{"compound": "alpha-Al2O3", "space_group": "R-3c", "system": "Gd on Al's site", "method": "HSE06", "minimum stable charge q_min [e]": 0.00}
{"compound": "electron attachment to an isolated TiCl(OH) molecule with dissociation into neutral TiCl and the OH⁻ anion", "method": "PBE0-D3(BJ)//ωB97X-D3(BJ)", "remark": "not checked against measurements", "thermodynamic threshold (T = 0 K) [eV]": 3.53}
{"compound": "Mo (110), bare", "system": "reaction [C4H9S]* + Mo(CO)6 → [C4H9S]Mo(CO)5* + CO at a full inhibitor layer of butanethiol (bound by BuSH → C4H9S* + ½ H2; 5.9 per nm²), less one molecule per cell,, lateral cell area 1.54 nm², under 10 Pa of gas", "method": "transition-state theory on r2SCAN+rVV10", "remark": "not checked against measurements; from a constrained structure, not a true saddle; the final products' energy is unknown; with estimated vibrations", "log10 of net reaction events per site per second at 150 °C, disregarding competing reactions": -26.3, "log10 of net reaction events per site per second at 250 °C, disregarding competing reactions": -22.0, "log10 of net reaction events per site per second at 350 °C, disregarding competing reactions": -19.0}
{"compound": "alpha-AuSe", "space_group": "C2/m", "system": "r2SCAN structure, axes b < c < a", "method": "r2SCAN", "remark": "without dispersion, so weakly bound layers or chains may lie too far apart", "resistivity-mean free path product ρλ in the constant-λ approximation (from the orientationally averaged conductivity) [×10⁻¹⁶ Ω m²]": 116}
{"compound": "cleavage of the Si–Ge bond by HF in water for the SiH2(OH)-Ge(SiH3)3 cluster model of SiGe", "system": "1 M etchant, 3 more waters treated explicitly, associative channel", "method": "r2SCAN-D4/SMD//B3LYP-D4", "remark": "this method missed its lab check", "Gibbs free energy of the reactant complex relative to the separated reactants at 25 °C [kJ/mol]": 16.5, "Gibbs activation energy ΔG‡ of TS1 measured from the separate reactants (2 H transfers with formation of the Si-F bond, 25 °C) [kJ/mol]": 48.0, "ΔG for forming the first intermediate, an adduct, from the separate reactants at 25 °C [kJ/mol]": 38.0, "ΔG(separated reactants → Int2) at 25 °C, with the bond cleaved and a new substituent on the central atom [kJ/mol]": 22.6, "Gibbs free energy of TS3 (H transfer) relative to the separated reactants at 25 °C [kJ/mol]": 19.9, "ΔG(separated reactants → product complex) at 25 °C [kJ/mol]": -65.2}
{"compound": "Ru (0001), bare", "system": "methoxo(methyl)bis(methylcyclopentadienyl)hafnium adsorbed on a full inhibitor layer of butanethiol (bound by BuSH → C4H9S* + ½ H2; 5.7 per nm²), less one molecule per cell,, lateral cell area 1.57 nm², under 10 Pa of gas", "method": "transition-state theory on rev-vdW-DF2//r2SCAN+rVV10", "remark": "not checked against measurements; with estimated vibrations", "log10(equilibrium coverage) of the molecularly adsorbed species at 250 °C, as a fraction of sites and with reactions neglected": -9.2}
{"compound": "Zr2Al3", "space_group": "Fdd2", "method": "optB88-vdW//rev-vdW-DF2", "heat of formation at 298 K from harmonic phonons [eV per atom]": -0.524}
{"compound": "niobium trialuminide", "space_group": "I4/mmm", "system": "bound O–vacancy pair, with the vacancy on the Al site,, most stable of the nonequivalent Al vacancy sites, O with 4 Al and 1 Nb neighbors", "method": "r2SCAN", "nearest O–Al separation [Å]": 1.89, "nearest O–Nb separation [Å]": 2.18, "O distance to the closest unrelaxed Al site (occupied sites only) [Å]": 1.81, "shortest O–V_Al distance [Å]": 2.0}
{"compound": "β-gallium oxide", "system": "gallium-site silicon (Si_Ga), defect charge +1, Ga site with coordination number 4, local symmetry Cs", "method": "PBEsol at r2SCAN's lattice", "average distance between the defect Si atom and 4 neighboring O atoms [Å]": 1.662}
{"compound": "monoclinic ZrO2, space group P21/c, with Si on 6.25% and Ti on 6.25% of cation sites", "system": "zero external stress, random alloy modelled by one Zr28Si2Ti2O64 SQS", "method": "r2SCAN+rVV10", "remark": "the monoclinic phase is strongly distorted", "monoclinic β angle [degrees]": 97.7, "average volume per cation [Å3]": 34.45}
{"compound": "wz-Zn0.67Mg0.33O with In and compensating vacancies on 8.33% and 4.17% of the cation lattice sites, respectively", "system": "cell and ions relaxed to zero stress, one Zn26Mg16In4O48 SQS cell, single ferroelectric domain", "method": "r2SCAN+rVV10", "frozen-ion piezoelectric stress coefficient e33 [C/m2]": -0.29, "internal-strain part of the piezoelectric stress constant e33 [C/m2]": 2.86, "clamped-ion elastic constant C33 [GPa]": 250}
{"compound": "gas-phase reaction Si(CH3)3(N(CH3)2) + Si(NH2)(OSiH3)3 → Si(CH3)3(NH2) + Si(OSiH3)3(N(CH3)2)", "system": "second reactant: a molecular model of an amino group on oxide; surface modeled: silicon oxynitride", "method": "PW6B95-D3(BJ)//ωB97X-D3(BJ)", "remark": "not checked against measurements; part of the path wasn't followed, so the barrier may be higher", "ΔH‡(298 K) relative to separated reactants on the singlet surface [kJ/mol]": 72.0}
{"compound": "one Co atom on a free-standing trigonal-prismatic (1H) WSe2 monolayer missing one Se atom from its upper face", "method": "rev-vdW-DF2 on r2SCAN+rVV10 geometries", "remark": "not checked against measurements", "permeation barrier through the sheet from the upper side, relative to the adsorption site where the atom lands [eV]": 2.65, "energy barrier for penetration through the sheet from below, measured from the landing site [eV]": 0.77}
{"compound": "the reaction CNH2* → NH2* + C* on Si-terminated tetragonal MoSi2(112)", "method": "rev-vdW-DF2", "remark": "this method missed its lab check", "intrinsic activation energy of the surface step, from the adsorbed reactant [eV]": 1.10}
{"compound": "free-standing (01-11) film of 4 cation layers cut from hexagonal (P-3m1) La2O3", "system": "indices in the a, b, c = 3.9, 3.9, 6.1 Å setting, adsorbate-free", "method": "r2SCAN+rVV10", "remark": "not checked against measurements", "surface stress fxx (x along the 3.93 Å cell edge, tensile > 0) [N/m]": 2.09, "τ⊥ (surface stress normal to the 3.93 Å cell edge, tension positive) [N/m]": 1.22, "magnitude of the surface shear stress along the 3.93 Å cell edge [N/m]": 0.00}
{"compound": "Al(N(CH3)2)2(EtCp) adsorbed on Al-terminated RuAl(100)", "method": "rev-vdW-DF2", "remark": "this method missed its lab check", "adsorption energy ΔE_ads (exothermic negative) [eV]": -3.29, "E_form using solid Al and CH4, NH3 and H2 gases as references [eV]": 7.03}